Calculated properties

## monoclinic YLuNb2O8 (space group #5)
MACE-MPA-0 (machine-learned potential) results
volume: 13 Å³/atom

## trigonal WSi5C6 (space group #156)
PET-MAD-S 1.6 (machine-learned potential) results
volume: 11 Å³/atom

## Ir3Si2 (space group P-3m1)
DFT-LDA results
volume: 14 Å³/atom

## tetragonal CaMg2Ag3 (space group #123)
r2SCAN meta-GGA results
volume: 20 Å³/atom

## tetragonal Sr2Ca2SbBiO (space group #107), -1% uniaxial strain parallel to [001]
GGA-PBEsol results
volume: 27 Å³/atom

## PdSnF6 (space group R-3), -0.75% biaxial strain in the (0001) plane
r2SCAN meta-GGA results
remark: doubtful: two programs disagree under PBEsol
volume: 14 Å³/atom

## ScTaO2 (space group R3m)
OFR2 results
volume: 11 Å³/atom

## triclinic PtS2Cl6 (space group #2), at 8 GPa
HSE06+D3(BJ) results
volume: 19 Å³/atom

## trigonal Sr2SeH2 (space group #164)
MACE-MPA-0 (machine-learned potential) results
volume: 23 Å³/atom

## tetragonal LiPbTeF (space group #129), at 6 GPa
PET-OMat-S+D3(BJ) (machine-learned potential) results
volume: 19 Å³/atom

## orthorhombic ordered Mg0.5Hg0.5S (space group #26)
SOGGA11 results
volume: 26 Å³/atom

## rhombohedral ordered Mg0.5Cd0.5S (space group #160), (0001) in-plane biaxial strain of -0.75%
mBEEF results
volume: 24 Å³/atom

## rhombohedral MgBi2Te4 (space group #166)
HSE06+D3(BJ) results
volume: 30 Å³/atom

## trigonal GaAl2PAs2 (space group #156), at 4 GPa
GGA-PBEsol results
volume: 21 Å³/atom

## tetragonal Cu2CrS4 (space group #121), at 8 GPa
r2SCAN+rVV10 results
volume: 17 Å³/atom

## cubic WRu2Zn (space group #225), at 2.5 GPa
vdW-DF3-opt1 results
volume: 14 Å³/atom